gaseous CH2FCN, name: fluoroacetonitrile by B2GP-PLYP-D3(BJ)//ωB97X-D3(BJ) -> VIE 13.03 eV, adiabatic ionization energy 12.60 eV
m-HfO$_2$ (-111) slab in vacuum (P21/c, 6 cation layers), bare, doped with 1 N for O and 1 F for O per 44 Å² cell, dopants in the second cation layer by LDA on r²SCAN+rVV10 geometries (remark: not checked against measurements) -> solution energy (taking up HF and NH3 and giving off H2O) 1.546 eV per N, change in the vacuum level difference across the slab relative to the undoped slab (surface closer to the dopants minus surface farther away) 0.08 eV
asymmetric 43.2° grain boundary (5 -8 4)/(-10 -2 1) (Σ35) in fluorite PtAl2 by r²SCAN + Landauer transport (remark: this method missed its lab check on pure metals' clean boundaries; may depend on the cell's size) -> RA product 0.873 fΩ m², ⟨R⟩ for electrons impinging from the (5 -8 4) grain 44.3 %, ⟨R⟩ for electrons impinging from the (-10 -2 1) grain 45.0 %, area-normalised Landauer conductance, G/A 0.5107 ×10¹⁵ S/m²
multilayer WSe$_2$ (N = 4) in the AbA–CaC–AbA–BaB stacking arrangement, sites lettered from the bottom, anions in capitals by r²SCAN+rVV10 -> lattice const. (fixed to the 1L value) 3.303 Å
Ir in Fm-3m, S trapped at a vacancy, vacancies in equilibrium, under 1 bar of S2, if no compound forms by RPBE on rescaled r²SCAN geometries (remark: not checked against measurements) -> log₁₀ c$_{eq}$ (dissolved S atoms per host atom, T = 100 °C) -30.1, log₁₀ c$_{eq}$ (dissolved S atoms per host atom, T = 400 °C) -18.4, log₁₀ c$_{eq}$ (dissolved S atoms per host atom, T = 800 °C) -12.9
YCoSi$_2$ in Cmcm, r2SCAN structure, axes c < a < b by GGA-PBEsol -> mean Fermi velocity v$_F$ 5.40 ×10⁵ m/s
RuAl in Pm-3m, N hopping between interstitial positions by r²SCAN+rVV10 + harmonic transition-state theory on rescaled r²SCAN geometries and vibrations (remark: not checked against measurements) -> log10 of the diffusion coefficient in m²/s at 100 °C -34.2, log10 of the diffusion coefficient in m²/s at 400 °C -21.8, log10 of the diffusion coefficient in m²/s at 800 °C -16.0, diffusion E$_a$ (local Arrhenius slope, 400 °C) 2.06 eV, log₁₀ of the diffusivity prefactor in m²/s at 400 °C -6.3
Ru in Fm-3m, Zr on Ru's site at the coherent twin boundary on (111) by RPBE on r²SCAN geometries (remark: not checked against measurements) -> segregation energy at the site closest to the fault plane (negative = bound) 0.248 eV, minimum segregation energy among sites near the fault, negative if attractive -0.089 eV
dangling bond on an N atom bonded to three Ga, near the HfO$_2$–GaN(0001) interface, 1.2 Å into the GaN from interface 2, the N face, (000-1), of GaN against HfO2 by HSE (remark: one site in one model) -> total spin magnetisation in charge state 0 1 μ_B, shortest bond distance from the N atom, to a neighbouring Ga, charge state 0 1.936 Å, Q(N) from IAO analysis, charge state 0 -0.60 e, largest Hirshfeld atomic magnetic moment, on N, in charge state 0 0.73 μ_B
otherwise clean Ge(001)-(2×1) surface, reaction SiH3* → SiH2* + H* (decomposition of an adsorbed fragment; the group's H moves to a surface Ge atom that is bonded to its site, and its Si atom bonds to a surface Ge atom that is bonded to its site) at neighbouring atoms of two dimers in one row (Ge-SiH3 and Ge-H), 2.56 nm² cell by r²SCAN+rVV10 -> R(H-Ge) in the transition-state geometry, new bond 1.61 Å, R(Si-Ge) in the transition-state geometry, new bond 2.54 Å, d(Si–H) at the TS (bond cleaved) 2.14 Å, lower bound on the size of the imaginary frequency along the reaction coordinate at the TS 255 cm-1
MoCp(CO)2(NO) adsorbed on Mo(321) by detailed balance with unit sticking on optB88-vdW//rev-vdW-DF2 (remark: the same calculation in rev-vdW-DF2 missed its lab check on binding energies) -> desorption rate constant at 200 °C, log10(k/s⁻¹) -44.1, desorption rate constant at 300 °C, log10(k/s⁻¹) -32.7, desorption rate constant at 400 °C, log10(k/s⁻¹) -24.8
amorphous SiO$_2$ with 4.1×10¹⁴ OH/cm², bis(ethylbenzene)molybdenum adsorbed on a full inhibitor layer of (dimethylamino)trimethylsilane (bound by SiMe3(NMe2) + H* → SiC3H9* + C2H7N; 2.8 per nm²), 1.45 nm² cell by optB88-vdW//r²SCAN+rVV10 (remark: not checked against measurements; one patch of a glass that a learned potential made; the slab has a lower form) -> E$_{ads}$ of the molecule (negative = bound) -0.97 eV
gaseous MoCl4, name: molybdenum tetrachloride by binary-encounter-Bethe (BEB) theory on Hartree-Fock orbitals with an ωB97M-V threshold (remark: not checked against measurements; Hartree-Fock's electronic state may differ from DFT's) -> total EI cross section (70 eV) 15.7 Å², total EI cross section (100 eV) 15.2 Å², total EI cross section (200 eV) 12.0 Å², total EI cross section (500 eV) 7.02 Å², total EI cross section (1000 eV) 4.24 Å²
amorphous WO3 with 4.1 OH per nm² (a model of tungsten's native oxide), reaction O-H* + Hf(NMe2)4 → O-Hf(NMe2)3* + HNMe2 (Hf(NMe2)4 = tetrakis(dimethylamido)hafnium) at a full inhibitor layer of (dimethylamino)trimethylsilane (bound by SiMe3(NMe2) + H* → SiC3H9* + C2H7N; 2.7 per nm²), less one molecule per cell,, 1.46 nm² cell by rev-vdW-DF2//r²SCAN+rVV10 (remark: not checked against measurements; may be too low, as electrons probably enter the slab's coarsely sampled conduction band; one patch of a glass that a learned potential made; the top may be a constrained point on the way into the layer) -> transition-state energy relative to the separated reactants 0.67 eV, shift of the transition-state energy by the inhibitor, inhibited less uninhibited surface, each at its best site 1.77 eV
amorphous InGaZnO$_4$ (a-InGaZnO$_4$), O atom (bonded to 1 In, 1 Ga and 1 Zn; 2.65 Å from the defect) at an O vacancy holding two H (charge 0; as two H on metals; the missing O was bonded to 2 Ga and 1 Zn; nearest metals Ga at 1.9 Å, Zn at 2.1 Å, Ga at 2.5 Å, Ga at 3.1 Å and Zn at 3.4 Å) by LAK on r²SCAN geometries (remark: such values missed their lab check; a learned potential made the glass) -> ¹⁷O C_Q 4.50 MHz
HgCl$_2$(s), molecular crystal, space group Pnma, 4 formula units per primitive cell by rev-vdW-DF2 (remark: this method missed its lab check on differences between like compounds) -> zero-point energy contribution to the sublimation enthalpy -1.5 kJ mol⁻¹
formation of the H$_2$O⁺/MoO$_2$Cl$_2$⁻ ion pair in electron collisions with free MoO$_2$Cl$_2$(OH$_2$) molecules by r²SCAN-D4//ωB97X-D3(BJ) (remark: not checked against measurements) -> thermochemical threshold E$_{th}$(0 K) 10.28 eV
Ir2 cluster on W(110), lowest heaped or upright form by r²SCAN+rVV10 -> minimum intra-cluster Ir-Ir bond length 2.31 Å, shortest interatomic distance to W in the surface 2.46 Å, net Bader charge of the cluster -0.96 e, net Hirshfeld spin moment of the cluster 1.6 μ_B, energy to detach the cluster from the support with its shape held frozen (positive if bound) 7.00 eV
gaseous ZnMe(OCH2CF3)⁻, doublet, anion of: methyl(2,2,2-trifluoroethoxo)zinc by ωB97X-D3(BJ) -> Hirshfeld charge of the zinc atom 0.03 e, sum of Hirshfeld atomic charges over the CH3 ligand -0.39 e, Hirshfeld charge on the 2,2,2-trifluoroethoxo ligand -0.64 e, Hirshfeld ρ$_s$(Zn) 0.73, Hirshfeld spin on the Me ligand 0.15, Hirshfeld spin population on the 2,2,2-trifluoroethoxo ligand 0.12
antiparallel bilayer of WSi2N4 in AbBcBbA CbBaBbC stacking, sites lettered from the bottom, anions in capitals by HSE06 on r²SCAN+rVV10 geometries (remark: not checked against measurements) -> calculated energy band gap 2.71 eV
the gas-phase dissociative ionization e⁻ + PH2(OMe) → PH(OMe)⁺ + H + 2 e⁻ by CCSD(T)//ωB97X-D3(BJ) (remark: not checked against measurements) -> thermochemical threshold E$_{th}$(0 K) 11.13 eV
Si–N bond cleavage in the silicon nitride cluster model Si(OH)$_3$-NH$_2$ by F⁻ with NH$_4$⁺ in aqueous solution, 3 further explicit waters, etchant at 1 mol/L, its parts already together, associative path by DLPNO-CCSD(T)/CBS//B3LYP-D4 plus ωB97M-V/SMD solvation (remark: this method missed its lab check; the change with temperature is unreliable; ωB97M-V's Si-N barriers are far below those from measured etch rates) -> log10 k (Eyring, per bond, k in s⁻¹, 80 °C, 1 M preassociated etchant) 4.4
O vacancy with added H and F near the interface of amorphous Al$_2$O$_3$ on amorphous InGaZnO$_4$, 1.2 Å into the amorphous Al2O3 from interface 1 by HSE (remark: one site in one model; shallow levels aren't counted; includes a wider rearrangement of the stack) -> thermodynamically stable charge state for all Fermi levels in the gap of amorphous InGaZnO$_4$ 2 e
AlN, Sn-for-Al substitution (Sn$_{Al}$), in its lowest form at each charge by HSE (remark: not checked against measurements) -> lowest diagonal component of the elastic dipole tensor in its principal axes, for charge state +1 and a Fermi level at the valence band edge (positive if it swells the crystal) 6.6 eV, second-largest principal value of the elastic dipole tensor P$_{ij}$ at q = +1 with the Fermi level at the valence band edge (positive sign for expansion) 6.6 eV, P$_1$ in the +1 charge state for E$_F$ = E$_v$ (elastic dipole principal values ordered P$_1$ ≥ P$_2$ ≥ P$_3$, positive for dilatation of the crystal) 15.7 eV